Computed values

* Cu2AuAsS4 (space group I-42m, tetragonal): r2SCAN Cu 3d PDOS at E_F (states/eV/Cu atom) 0.008, Au 5d PDOS at E_F (states/eV/Au atom) 0.005, As 4s PDOS at E_F (states/eV/As atom) 0.001, As 4p PDOS at E_F (states/eV/As atom) 0.00, S 3p PDOS at E_F (states/eV/S atom) 0.007
* Ta6Mo3Ir (space group P21/m, monoclinic), 193Ir Mössbauer parameters: r2SCAN isomer shift at Ir nuclei with respect to a metallic Ir absorber 1.23 mm/s
* Ag6MoF12 (space group R-3, rhombohedral): r2SCAN B_0 41 GPa
* Cs2UO2Br4 (space group P21/c, monoclinic): r2SCAN+rVV10 nearest-neighbour bond length d(U–O) 1.78 Å, nearest-neighbour bond length d(U–Br) 2.82 Å, nearest-neighbour bond length d(Cs–O) 3.22 Å
* RbSn3Cl7 (space group C2/m, monoclinic): r2SCAN+rVV10 electric field gradient V_zz at Rb -5.02 ×10²¹ V/m², Rb quadrupolar asymmetry parameter η_Q 0.22, magnitude of the Rb quadrupole coupling constant 16.2 MHz, highest Rb NQR frequency 8.17 MHz
* ScWMoO6 (space group P-31c, trigonal): r2SCAN+U energy offset ΔE to the next same-spin valence band 0.17 eV
* Nd3Zn11 (space group Immm, orthorhombic): r2SCAN density of states at the Fermi level 0.46 per eV per atom
* CdInNpCl6 (space group P-31c, trigonal): r2SCAN+U hull distance 63 meV/atom, density ρ 3.85 g/cm^3
* BiV5O10 (space group P1, triclinic): HSE06 calculated band gap 0.91 eV
* Ba4AsPCl2 (space group P2/m): r2SCAN+rVV10 nearest-neighbour bond length d(Ba–P) 3.18 Å, nearest-neighbour bond length d(Ba–As) 3.21 Å, nearest-neighbour bond length d(Ba–Cl) 3.36 Å
* NZP-type KHf2(PO4)3: r2SCAN per-atom electron population of the occupied O(2p) states 5.0, occupied O 2p band center relative to the valence band maximum -2.74 eV
* Ni3Ti3Te2O16 (space group Cm, monoclinic): r2SCAN+U per-atom electron population of the occupied Ni(3d) states 8.1, occupied Ni 3d band center relative to the valence band maximum -3.26 eV, per-atom electron population of the occupied Ti(3d) states 1.9, occupied Ti 3d band center relative to the valence band maximum -3.70 eV, per-atom electron population of the occupied Te(5s) states 0.7, occupied Te 5s band center relative to the valence band maximum -10.14 eV
* Ce3Sb2N2 (space group C2/m, monoclinic): r2SCAN + SOC valence-band spin splitting 0.00 meV, linear-in-k valence-band spin-splitting parameter 0.00 eV Å, spin splitting of the conduction band 0.00 meV, spin-splitting coefficient α for conduction electrons 0.00 eV Å
* Y13Sc3 (space group Amm2, orthorhombic): r2SCAN d_NN(Sc–Sc) 3.45 Å, nearest-neighbour bond length d(Y–Sc) 3.48 Å, d_NN(Y–Y) 3.48 Å
* Zr3Fe2Si4 (space group C2/m, monoclinic): HSE06 calculated band gap 0.00 eV
* AgScS2 (space group R3m, rhombohedral): r2SCAN ab-plane effective electron mass 0.66 m0, m_e* along c 1.9 m0